| crystal | space group | case | theory | remark | specific surface energy [J m⁻²] |
|---|---|---|---|---|---|
| Cu₂SiS₂Se(010) | Imm2, orthorhombic | 22.0 Å thick | mBEEF | doubtful: it includes the strain energy of another functional's geometry | 0.22 |